Calculated properties

Task: estimate the r²SCAN result for rhombohedral KLu(SO$_{4}$)$_{2}$ in R-3.
Answer: modulus of rigidity 19.4 GPa and modulus of elasticity 44 GPa

Task: estimate the r²SCAN+rVV10 result for monoclinic TlAgHgO$_{2}$ in C2/c (spin-restricted).
Answer: modulus of rigidity 12 GPa and modulus of elasticity 32 GPa

Q: What does r²SCAN+rVV10 give for Na2Bi2Fe3F17 in P-1?
A: The modulus of rigidity is 22 GPa and the modulus of elasticity is 56 GPa.

Q: What does r²SCAN+rVV10 give for monoclinic Cu$_{3}$MgBr$_{5}$ in Cm?
A: The modulus of rigidity is 9 GPa and the modulus of elasticity is 24 GPa.

Task: estimate the r²SCAN result for ScNiAl in P-62m.
Answer: modulus of rigidity 40 GPa and modulus of elasticity 108 GPa

Task: estimate the GGA-PBE result for tetragonal Be$_{5}$B$_{2}$ in I4$_{1}$/amd.
Answer: modulus of rigidity 153 GPa and modulus of elasticity 345 GPa

Q: What does r²SCAN give for monoclinic NaAg$_{2}$TaO$_{4}$ in P2/c?
A: The modulus of rigidity is 26.9 GPa and the modulus of elasticity is 72 GPa.

Q: What does r²SCAN give for trigonal La$_{2}$Ti$_{3}$O$_{9}$ in P-3m1?
A: The modulus of rigidity is 108 GPa and the modulus of elasticity is 275 GPa.

Q: What does GGA-PBE give for tetragonal DyPdPtIn in P4/nmm?
A: The modulus of rigidity is 24.3 GPa and the modulus of elasticity is 68 GPa.

Q: What does r²SCAN give for hexagonal Ni$_{6}$Sn$_{2}$Si in P-62m?
A: The modulus of rigidity is 45.8 GPa and the modulus of elasticity is 125 GPa.

Task: estimate the r²SCAN result for GdNbReB6 in Pmma.
Answer: modulus of rigidity 210 GPa and modulus of elasticity 494 GPa

Task: estimate the GGA-PBE result for orthorhombic TbCoGa in Pnma (spin-restricted).
Answer: modulus of rigidity 42 GPa and modulus of elasticity 111 GPa

Q: What does r²SCAN give for hexagonal V$_{2}$Ru$_{2}$C in P6$_{3}$/mmc?
A: The modulus of rigidity is 76 GPa and the modulus of elasticity is 209 GPa.

Task: estimate the r²SCAN result for CaAg2 in Imma.
Answer: modulus of rigidity 17 GPa and modulus of elasticity 46 GPa

Task: estimate the r²SCAN result for orthorhombic WCoSi in Imma.
Answer: modulus of rigidity 188.3 GPa

Task: estimate the GGA-PBE result for orthorhombic LaNiZn in Pnma.
Answer: modulus of rigidity 16.3 GPa and modulus of elasticity 45 GPa

Task: estimate the r²SCAN+rVV10 result for orthorhombic KIBr$_{2}$ in Pnma.
Answer: modulus of rigidity 6 GPa and modulus of elasticity 16 GPa

Task: estimate the r²SCAN+U result for orthorhombic BeFeAlO$_{4}$ in Imma.
Answer: modulus of rigidity 133 GPa and modulus of elasticity 328 GPa

Task: estimate the GGA-PBE result for Ni4CuAl3 in Im-3m.
Answer: modulus of rigidity 50.2 GPa and modulus of elasticity 137 GPa

Task: estimate the r²SCAN result for antiperovskite Mn$_{3}$SnN.
Answer: modulus of rigidity 59.7 GPa and modulus of elasticity 147 GPa

Task: estimate the r²SCAN+rVV10 result for trigonal CaCl$_{2}$ in P-3m1.
Answer: modulus of rigidity 9.9 GPa and modulus of elasticity 24.9 GPa

Q: What does r²SCAN+rVV10 give for orthorhombic CsSrI$_{2}$Cl in Pnma?
A: The modulus of rigidity is 7.6 GPa and the modulus of elasticity is 20.1 GPa.

Task: estimate the r²SCAN result for tetragonal W$_{6}$FeP$_{2}$ in P-4m2.
Answer: modulus of rigidity 139 GPa and modulus of elasticity 357 GPa

Q: What does r²SCAN give for cubic ScMgNi$_{2}$ in Fm-3m?
A: The modulus of rigidity is 39 GPa and the modulus of elasticity is 103 GPa.